Computed values

ZnO, V_Zn–Li_Zn center, charge -1, spin 1, about C1 symmetry, nucleus: Zn with 4 O at 1.95 to 1.97 Å, 1.97 Å from the atom with the most spin, the higher in isotropic coupling's size of 2 such by HSE06 (remark: the isotropic part lacks core polarization) → isotropic part of the zinc-67 hyperfine coupling -10.3 MHz, axial hyperfine parameter b(⁶⁷Zn) (where A∥ = a + 2b) -0.87 MHz